TiSi in No. 65 | PBEsol+DMFT | maximum PM-phase persistent d-shell moment: 0.115 μB | largest unscreened (instantaneous) d-shell local moment: 1.616 μB | m*/m_band: 1.133